Computed values

crystal & symmetry & system & theory & remark & result \\
\hline
phosphosilicate glass with one P to eight Si (modelled as Si32P4O74) & - & reaction Si-O + H2S → Si-SH + H-O of one molecule with one Si-O bond, mean over 3 typical bonds & PBE0-D3(BJ) on r2SCAN+rVV10 geometries & barely checked against measurements; the glass is a bond-switching model; probably about 0.2 eV too low, to judge by coupled cluster on molecules & relative TS energy ΔE_TS (w.r.t. the gas-phase reactant and guest-free glass) 2.33 eV; energy barrier relative to the most stable pre-reaction complex at the bond 2.02 eV \\
(101)-oriented alpha-cristobalite SiO2 with 4.9 Q3 Si-OH surface sites per nm² & - & gain peak (mostly the bend of OH bonded to Hf and Si) in the infrared difference spectrum (after less before, reacting groups only, field normal to the surface, 20 cm-1 line width) of the step O-H* + HfI4 → O-HfI3* + HI, supercell cross-section 1.6 nm² & r2SCAN+rVV10 & such values missed their lab check in r2SCAN+rVV10; the product may have lower forms & harmonic vibrational wavenumber ν̃ 1153 cm-1 \\
Si0.5Ge0.5(100)-(2×1), with one Cl on each dimer atom & - & etch step (*Si)2SiCl2 + HCl(g) → (*Si)SiCl3 + *SiH (HCl breaking the Si-Si back bond; once the site has reacted with 1 HCl), at the Si that starts bonded to Cl at 2.06, Cl at 2.07, Si at 2.36 and Si at 2.38 Å, whose 2.38 Å bond breaks, 1.22 nm² cell & r2SCAN+rVV10 & this method missed its lab check on barriers; includes the strain of a crowded layer; one random arrangement of the alloy; other bonds change too & activation energy from the adsorbed state 1.69 eV; E(TS) − E(separated reactants) 1.51 eV; reverse barrier height 0.76 eV; effective barrier (largest energy rise from an earlier to a later state along the pathway) 1.69 eV \\
the aqueous reaction H2O + In(OH)2(NHInCl2(H2O))(H2O) → In(OH)2(NH2)(H2O) + InCl2(OH)(H2O) & - & undissociated molecules at 1 mol/L in pure water, no explicit solvent & r2SCAN-D4/SMD//B3LYP-D4 & checked against only a few measurements & free-energy change ΔG from reactants to products at 25 °C 11.1 kJ/mol \\
gas-phase dissociative ionization e⁻ + NbO(OH)(OiPr)2 → NbO(OH)(OiPr) + OiPr⁺ (rearranged) + 2 e⁻ & - & - & ωB97M-V//ωB97X-D3(BJ) & not checked against measurements & thermodynamic threshold (T = 0 K) 10.24 eV \\
cubic BAs & F-43m & Sb on B's site, net spin 1 μB at charge +1 and 0 μB at charge 0 & DFT-HSE06 & - & total mass-weighted distortion ΔQ (+1/0) 5.17 amu^½ Å; largest single-atom relaxation between charge states +1 and 0 0.45 Å \\
clean Ru(0001) surface & - & band of the skeletal bend at C bonded to two C and O (mixed with the Cu-O stretch of O bonded to C and Cu; the 3rd highest in wavenumber of 4 such; one mode per cell) at the reacting site after the step Cu(acac)2 → Cu(acac)* + acac*, supercell cross-section 1.0 nm² & r2SCAN+rVV10 & the product may have lower forms & portion of the band attributable to the stated motion 29 % \\
amorphous indium gallium zinc oxide with an atomic ratio of In:Ga:Zn = 3:2:1 & - & O atom (bonded to 2 In and 1 Ga; 2.91 Å from the defect) at interstitial H (charge -1; as H on metal; nearest metals Ga at 1.6 Å, In at 2.3 Å, Zn at 2.7 Å, In at 2.8 Å and In at 3.3 Å) & DFT-r2SCAN & such values missed their lab check; a learned potential made the glass; usually not the lowest form at this charge; the sign means little, as η is near 1 & ¹⁷O C_Q 4.73 MHz; η (EFG) 0.94 \\
an extra Ni atom in silicon-rich hydrogenated amorphous silicon nitride (SiN:H) with 13% H & - & Fermi level at mid-gap & DD-PBE0 on r2SCAN geometries & not checked against measurements; the glass is a bond-switching model & stable charge state q 0.00 e \\
a-Si:H supercell of composition H12Si108 (hydrogen atomic fraction 10%) & - & reaction Si-H + HBr → Si-Br + H2 of one molecule with one Si-H bond, one 1.5 Å bond taken for a low-energy product, attacked Si (1 H and 3 Si neighbours) and leaving H (1 Si neighbours) & r2SCAN+rVV10 & barely checked against measurements; a learned potential made the glass; some cells of the glass have a lower form; probably about 0.2 eV too low, to judge by coupled cluster on molecules & relative TS energy ΔE_TS (w.r.t. the gas-phase reactant and guest-free glass) 0.95 eV \\
monoclinic HfO2 & - & defect pair of a vacancy on the O sublattice and a S-on-O substitution (VO–SO), 3-fold Hf-coordinated O site (mean distance 2.08 Å) and 3-fold Hf-coordinated O site (mean distance 2.08 Å), total magnetic moment 1 μB for q = +1 and 0 μB for q = 0, metastable configuration for q = 0 & DD-r2SCAN & such values missed their lab check & luminescence band width at 0 K for capture of an electron by the defect with charge +1 0.44 eV \\
Si(GeH3)(OH)2-GeH3 + H2O2 reaction in water (Si–Ge bond oxidation, cluster model of SiGe) & - & 1 extra explicit H2O, 1 M etchant, multistep oxidation & LC-ωPBE-D3(BJ)/SMD//B3LYP-D4 & this method missed its lab check; the change with temperature is unreliable; ωB97M-V's barriers for Ge and SiGe are far above those from measured etch rates & base-10 logarithm of the per-bond Eyring rate in s⁻¹ at 80 °C and an etchant concentration of 1 mol L⁻¹ -6.0 \\